DFT results

CaSb (space group P-62m) | HSE | calculated gap between filled and empty levels 0.000 eV
ZrI3 (space group P-31m), neutral missing iodine atom (v_I), simulation box of 24 atoms | HSE06+D3(BJ) (remark: doubtful: a missing or small moment may come from starting with too little spin, or none) | calculated gap between filled and empty levels 0.000 eV
Ba2HgSbBi (space group Cmc2_1) | GGA-PBEsol | calculated gap between filled and empty levels 0.052 eV
stannite-type Cu2ZnGeS4, chromium on the copper site (Cr_Cu), 1-in-10 replacement | HSE | calculated gap between filled and empty levels 0.924 eV | net spin moment of the cell 5 μB | largest spin moment on one atom 3.884 μB
cuprite Cu2O, beryllium on the copper site (Be_Cu), 12.5% Be doping | HSE | calculated gap between filled and empty levels 0.000 eV
HfTi2VO8 (space group Cm), neutral missing oxygen atom (Va_O) (site 8 of 8), simulation box of 36 atoms | r2SCAN+D3(BJ) | calculated gap between filled and empty levels 0.438 eV
NbS2F2 (space group P-1), neutral missing niobium atom (v_Nb), simulation box of 30 atoms | HSE06+D3(BJ) | calculated gap between filled and empty levels 1.161 eV | net spin moment of the cell 1 μB | largest spin moment on one atom 0.318 μB
NaBi2TaO6 (space group R3), neutral missing oxygen atom (v_O) (2-fold site), simulation box of 40 atoms | GGA-PBEsol | calculated gap between filled and empty levels 1.207 eV
MgBi2O6 (space group P4_2/mnm), phosphorus on the bismuth site (P_Bi), 1-in-8 replacement | HSE | calculated gap between filled and empty levels 0.848 eV
In3AlAs4 (space group P3m1), neutral arsenic-on-aluminum antisite defect (As_Al), simulation box of 32 atoms | HSE | calculated gap between filled and empty levels 0.000 eV
Mg2SiTe4 (space group I-42m), arsenic on the tellurium site (As_Te), 1-in-20 replacement | WC | calculated gap between filled and empty levels 0.468 eV
wadsleyite (Mg2SiO4) (space group Imma), Mo substituting for Mg (site 2 of 3), 1 in 16 | DD-r2SCANH | calculated gap between filled and empty levels 3.970 eV | net spin moment of the cell 2 μB